Fr$_2$Tl$_2$I$_3$Br (Pm) (+2% [001] uniaxial strain, lateral dimensions fixed) was studied in HSE06 hybrid DFT, where its calculated band gap equals 3.78 eV.
Ga$_2$SbSe (R$\bar{3}$m) was studied in HSE06 hybrid DFT, where its calculated band gap equals 0.00 eV.
Within HSE06 hybrid DFT, Y$_2$SnSe$_4$ (C2/m) is found to have a calculated band gap of 1.27 eV.
NaCrTiS$_4$ (Cm) was studied in PBEsol+DMFT, where its calculated band gap equals 1.05 eV.
Within HSE06 hybrid DFT, TaVN2 (P-6) is found to have a calculated band gap of 0.00 eV.
Within HSEsol, TaNi$_5$Al$_4$ (P4/mmm) is found to have a calculated band gap of 0.00 eV.
In the lab, AlAs (F-43m) shows a band gap of 2.2 eV (0 K). Within r2SCAN meta-GGA, WZ aluminium arsenide is found to have a calculated band gap of 2.11 eV.
Experimentally, CuInTe2 (I-42d) has a band gap of 0.95 eV (chalcopyrite, 298 K). Within TPSSh, chalcopyrite copper indium ditelluride is found to have a calculated band gap of 0.76 eV.